Simulation summary

PBEsol run on Ru3Rh4Co7 (#156) finished: E_form = 0.1 eV atom⁻¹
HSE06 run on NbFe4B2 (Cmmm), (100) surface, 6.7 Å film finished: total magnetic moment per atom = 1.6 μB per atom
PBEsol run on iodargyrite (AgI) (remark: doubtful) finished: mean high-frequency relative permittivity = 5.471, orientationally averaged refractive index in the long-wavelength limit = 2.339 [lab value: electronic permittivity 4.2 (β (wurtzite)), refractive index 2.21 (iodargyrite, at 589 nm)]
PBEsol run on VCrRuGa (#216), (110) slab, slab thickness = 4.2 Å (remark: doubtful) finished: average distance from each atom to its closest neighbor = 2.405 angstrom, slab thickness d between the centres of the outermost atoms = 2.671 angstrom, minimum interatomic distance = 2.342 angstrom
r2SCAN run on Sr2Pt3InGe4 (#115) finished: density of states within about 0.4 eV of the Fermi energy = 0.389 states/eV per atom
HSE06 run on NaBiZr2O6 (#146), tin-for-bismuth substitution, 1 in every 4 substituted finished: calculated maximum bandgap in the neighbourhood of the Fermi energy = 1.659 eV, calculated gap between the highest occupied and lowest unoccupied levels = 1.342 eV, total spin magnetic moment of the cell = 1 Bohr magnetons, maximum atom-resolved spin moment = 0.226 Bohr magnetons
v2-sregTM run on full-Heusler VRu2Ga, (110) slab, slab thickness = 8.4 Å finished: density of states within about 0.2 eV of the Fermi energy = 0.647 states/eV per atom
r²SCAN+D3(BJ) run on ZnSe (#8), copper-for-zinc substitution (site 3 of 6), 1 in every 18 substituted finished: calculated maximum bandgap in the neighbourhood of the Fermi energy = 1.539 eV, calculated gap between the highest occupied and lowest unoccupied levels = 0.000 eV [lab value: undoped ZnSe (cubic, F-43m): band gap 2.6 eV]
PET-OMAD-S (machine-learned potential) run on CuPtSb (#216) finished: G_Hill = 4.92 GPa, Young's modulus (Voigt–Reuss–Hill average) = 14.57 GPa, C11 = 125.9 GPa, C12 = 122.5 GPa, C44 = 9.70 GPa, VRH Poisson's ratio = 0.480
LDA run on Zn2NI (Pnma), (001) surface, 11.8 Å film finished: ionization energy = 6.4 eV
HSE06 run on IrCo3Si2 (#26) finished: density of states within about 0.4 eV of the Fermi energy = 0.215 states/eV per atom, spin polarization ratio near the Fermi energy = 0.76 %, maximum atom-resolved spin moment = 1.805 Bohr magnetons
SG4 run on Ta2Nb2TiC5 (#160), hafnium-for-niobium substitution (site 2 of 2), 1 in every 8 substituted (remark: doubtful: it includes the strain energy of another functional's geometry) finished: substitution energy E_sub = -0.7 eV
PBEsol run on In4Al3N7 (#119) finished: G_Hill = 73.65 GPa, Young's modulus (Voigt–Reuss–Hill average) = 191.8 GPa, C11 = 288.6 GPa, C12 = 63.12 GPa
MS-PBEl run on InSn3Bi (#11), (010) slab, slab thickness = 6.0 Å (remark: doubtful: it includes the strain energy of another functional's geometry) finished: surface energy γ = 0.4 J/m^2
r2SCAN run on BaIrRhB2 (#119) finished: density of states within about 0.4 eV of the Fermi energy = 0.249 states/eV per atom
LDA run on Tl2InBiBr6 (#146), chlorine-for-bromine substitution (site 2 of 2), 1 in every 18 substituted (remark: doubtful: it includes the strain energy of another functional's geometry) finished: substitution energy E_sub = -0.2 eV
HSE06+D3(BJ) run on Pt5S5Se3Te2 (P3m1), neutral Se-on-Te antisite (site 2 of 2), 45-atom cell finished: density of states within about 0.4 eV of the Fermi energy = 0.174 states/eV per atom
WC run on RhCu4Al5, (110) slab, approximately 9 Å thick, {310} in cubic notation, with silver replacing the outermost copper finished: density of states within about 0.2 eV of the Fermi energy = 0.341 states/eV per atom
TM run on Sc4SnC2Se (#187), neutral missing scandium atom (site 2 of 2), relative to the pure elements, supercell of 32 atoms (remark: doubtful: it includes the strain energy of another functional's geometry) finished: ΔEf = 5.9 eV
r2SCAN run on Y6AuSe5 (#12), (010) slab, slab thickness = 6.1 Å finished: density of states within about 0.2 eV of the Fermi energy = 0.616 states/eV per atom
HSE06 run on V3CrSnTe8 (#160) finished: maximum atom-resolved spin moment = 3.458 Bohr magnetons
r²SCAN+rVV10 run on ordered Cd0.5Zn0.5S0.625Te0.375 (#156), selenium-for-sulfur substitution (site 5 of 5), 1 in every 15 substituted finished: substitution energy E_sub = 0.1 eV
rVV10 run on Zr2NbSe6 (#12), freestanding sheet, 1L finished: energy of cleavage = 0.4 J/m^2
r²SCAN+D3(BJ) run on TaSe2 (#166), freestanding sheet, 3-layer finished: density of states within about 0.2 eV of the Fermi energy = 0.547 states/eV per atom